Simulation summary

Task: estimate the PBEsol0 result for Sn2ZrGeS4Se4 (C2).
Answer: computed band gap 2.98 eV

Task: estimate the PBE0@PBE result for antifluorite Li2S (+1.2% biaxial strain parallel to (110)).
Answer: computed band gap 4.97 eV

Task: estimate the PBE+D3(BJ) result for LaInGa (P-6m2) (+1.5% biaxial strain parallel to (10-10), zero out-of-plane strain).
Answer: computed band gap 0.00 eV

Task: estimate the RPBE+D3 result for CaMgCuO3 (Imm2) (at 12 GPa).
Answer: computed band gap 0.00 eV